Ti3NbCoAl5 (P4mm), -1% strain applied along the [001] axis / r²SCAN / density of states N(E) averaged over approximately EF ± 0.2 eV: 0.690 states/eV per atom
TlZnSbBr6 (P312), constrained to the TlCdSbBr6 lattice / PET-OMAD-S (machine-learned potential) / incompressibility: 13 GPa
CdZn2Se3 (P3m1) / MACE-MPA-0 (machine-learned potential) / volume per atom: 26 Å3/atom
CsGeBiCl6 (P312) / HSE / incompressibility: 12 GPa
keatite (silicon(IV) oxide), -1.5% strain applied along the [001] axis / GGA-PBEsol (remark: doubtful) / directionally averaged hole effective mass (harmonic mean): 3.439 m_0
ordered AlGeTe0.75S0.25 (Pm) / HLE17 / calculated direct gap Eg,dir: 1.181 eV
La4GePTe2 (Imma), Imma-ordered, unlike-pair fraction 62% / MACE-MPA-0 (machine-learned potential) / isotropic shear modulus μ (Hill approximation): 33.54 GPa / VRH Young's modulus: 84.10 GPa / maximum zone-centre vibrational frequency of the computational cell: 220.7 cm^-1 / ΔE vs. P2/m order: 33.33 meV/atom / Hill-averaged Poisson ratio: 0.254 / longitudinal wave velocity of the polycrystalline aggregate: 4.115 km/s
IrRhNi4Al6 (I4mm) / r²SCAN / elastic modulus C33: 257.0 GPa / elastic modulus C44: 134.3 GPa / Hill-averaged Poisson ratio: 0.315 / longitudinal wave velocity of the polycrystalline aggregate: 6.230 km/s / transverse wave speed cT in a polycrystalline solid: 3.236 km/s / θD^el: 466.1 K
Mo2Co3Si (P63/mmc), on the lattice of Mn2Co3Si / GGA-PBEsol (remark: doubtful: two programs disagree under PBEsol) / density of states N(E) averaged over approximately EF ± 0.4 eV: 1.096 states/eV per atom
ordered Zn0.5Hg0.5Se0.75S0.25 (Pm) / SevenNet-0 (machine-learned potential) / formation energy per atom: -0.4 eV/atom
NbIr (P2/m) / SCAN / density of states N(E) averaged over approximately EF ± 0.2 eV: 0.917 states/eV per atom
H5NCl2 (Imm2), shear strain of +1.8% between the [010] and [001] directions / HSE06+D3 / effective mass of electrons: 0.46 m_0
MgPd5Cd2 (I4/mmm) / GAM (remark: doubtful: it relaxed to a cell whose proportions differ from the given one's by over 8%) / volume per atom: 17 Å3/atom
ordered Zn0.5Cd0.5SiAs2 (I-4) / HSE / volume per atom: 23 Å3/atom
Ti3Bi2Sb (Cmcm) / MACE-MPA-0 (machine-learned potential) / formation energy per atom: -0.2 eV/atom
CdSnHg4Zn2Te8 (Cm) / GGA-PBEsol / volume per atom: 32 Å3/atom